Computed values

## GaAl<sub>2</sub>AsSb<sub>2</sub> [P3m1], Sn<sub>Sb</sub> defect (next to 1 Al and 3 Ga), 1 in 8
r2SCAN results
theoretical gap between filled and empty levels: 0.000 eV

## TaMo [Cmmm], (100) facet, 9.7 Å film
r2SCAN results
surface energy: 3.49 J/m2

## SnGe3Si2N8 [Pm], neutral Sn-on-Ge antisite (site 3 of 3), 28-atom cell
optB88-vdW results
theoretical widest gap near the Fermi level: 2.053 eV
theoretical gap between filled and empty levels: 2.053 eV

## In<sub>3</sub>P<sub>2</sub>As [I4/mmm], Pb<sub>In</sub> defect (next to 4 As and 2 P), 6.67% Pb
LDA results
density of states within about 0.4 eV of the Fermi level: 0.505 states/eV per atom